First-principles data

adsorbed WOCl4 on a bare monoclinic ZrO2 (-111) surface, adsorbed as the whole molecule, 0.75 per square nanometre
functional: r2SCAN+rVV10
remark: partly dissociated, with a bond stretched by over 18%
shortest bond from adsorbate Cl to surface Zr: 2.59 Å
shortest bond from adsorbate W to surface O: 1.85 Å
largest change in W-Cl bond length on adsorption: 0.412 Å
largest change in W-O bond length on adsorption: 0.018 Å